Computed values

DFT-r2SCAN predicts that NaLaRu2O8 [P1] has a La quadrupolar coupling magnitude of 49.6 MHz and a maximum lanthanum nuclear quadrupole resonance (NQR) frequency of 10.5 MHz.
r²SCAN+rVV10 predicts that CsRbGa2I8 [R-3] has a Rb quadrupolar coupling magnitude of 0.544 MHz, a maximum rubidium nuclear quadrupole resonance (NQR) frequency of 0.272 MHz, a Ga-site Vzz of -1.03 ×10²¹ V/m², a quadrupole asymmetry parameter for gallium of 0.00, a Ga quadrupolar coupling magnitude of 4.28 MHz and a maximum gallium nuclear quadrupole resonance (NQR) frequency of 2.14 MHz.
DFT-r2SCAN gives Sc2MgPd2Zn2 [C2/m] a Mg quadrupolar coupling magnitude of 14.1 MHz, a maximum magnesium nuclear quadrupole resonance (NQR) frequency of 4.17 MHz, a Pd-site Vzz of 7.72 ×10²¹ V/m², a quadrupole asymmetry parameter for palladium of 0.46, a Pd quadrupolar coupling magnitude of 123 MHz and a maximum palladium nuclear quadrupole resonance (NQR) frequency of 35.6 MHz.
DFT-r2SCAN gives MnCoB2 [Amm2] a Co quadrupolar coupling magnitude of 62.3 MHz and a maximum cobalt nuclear quadrupole resonance (NQR) frequency of 13.2 MHz.
DFT-r2SCAN predicts that NaPd2Ge2 [I4/mmm] has a Pd quadrupolar coupling magnitude of 41.4 MHz, a maximum palladium nuclear quadrupole resonance (NQR) frequency of 12.4 MHz, a Ge-site Vzz of 1.04 ×10²¹ V/m², a quadrupole asymmetry parameter for germanium of 0.00, a Ge quadrupolar coupling magnitude of 4.91 MHz and a maximum germanium nuclear quadrupole resonance (NQR) frequency of 0.818 MHz.
r²SCAN+rVV10 predicts that Sr2Ag4BiSb3 [P-4m2] has a Bi quadrupolar coupling magnitude of 608 MHz and a maximum bismuth nuclear quadrupole resonance (NQR) frequency of 101 MHz.
DFT-r2SCAN gives LaIrCuZn [R3m] a Cu quadrupolar coupling magnitude of 32.7 MHz, a maximum copper nuclear quadrupole resonance (NQR) frequency of 16.3 MHz, a Zn-site Vzz of 9.23 ×10²¹ V/m², a quadrupole asymmetry parameter for zinc of 0.00, a Zn quadrupolar coupling magnitude of 27.2 MHz and a maximum zinc nuclear quadrupole resonance (NQR) frequency of 8.17 MHz.
r²SCAN+rVV10 gives SrCaSn2S4 [P2/m] a Ca quadrupolar coupling magnitude of 0.247 MHz and a maximum calcium nuclear quadrupole resonance (NQR) frequency of 0.051 MHz.
r²SCAN+rVV10 predicts that NiN2S2 [C2/m] has a N quadrupolar coupling magnitude of 5.69 MHz, a maximum nitrogen nuclear quadrupole resonance (NQR) frequency of 4.28 MHz, a S-site Vzz of -3.12 ×10²¹ V/m², a quadrupole asymmetry parameter for sulfur of 0.01, a S quadrupolar coupling magnitude of 5.24 MHz and a maximum sulfur nuclear quadrupole resonance (NQR) frequency of 2.62 MHz.
r²SCAN+rVV10 gives Ba4BiSbN [I4mm] a Sb quadrupolar coupling magnitude of 58.9 MHz, a maximum antimony nuclear quadrupole resonance (NQR) frequency of 17.7 MHz, a N-site Vzz of -0.64 ×10²¹ V/m², a quadrupole asymmetry parameter for nitrogen of 0.00, a N quadrupolar coupling magnitude of 0.314 MHz and a maximum nitrogen nuclear quadrupole resonance (NQR) frequency of 0.235 MHz.
DFT-r2SCAN predicts that CsCuF5 [Immm] has a Cu quadrupolar coupling magnitude of 25.9 MHz and a maximum copper nuclear quadrupole resonance (NQR) frequency of 13.0 MHz.
r²SCAN+rVV10 predicts that MgSb2H4F16 [P-1] has a Sb quadrupolar coupling magnitude of 141 MHz and a maximum antimony nuclear quadrupole resonance (NQR) frequency of 40.0 MHz.
DFT-r2SCAN gives kesterite Ag2ZnGeS4 a Ge quadrupolar coupling magnitude of 0.114 MHz, a maximum germanium nuclear quadrupole resonance (NQR) frequency of 0.019 MHz, a S-site Vzz of 12.8 ×10²¹ V/m², a quadrupole asymmetry parameter for sulfur of 0.37, a S quadrupolar coupling magnitude of 21.5 MHz and a maximum sulfur nuclear quadrupole resonance (NQR) frequency of 11.0 MHz.
r²SCAN+U+rVV10 predicts that BaMnBr6 [C2/c] has a Mn quadrupolar coupling magnitude of 9.31 MHz and a maximum manganese nuclear quadrupole resonance (NQR) frequency of 2.69 MHz.
r²SCAN+U+rVV10 gives BaMnIn2I6 [R3] a Mn quadrupolar coupling magnitude of 1.08 MHz and a maximum manganese nuclear quadrupole resonance (NQR) frequency of 0.323 MHz.
DFT-r2SCAN predicts that SrPd4Ag8 [I4/mmm] has a Pd quadrupolar coupling magnitude of 84.9 MHz and a maximum palladium nuclear quadrupole resonance (NQR) frequency of 23.0 MHz.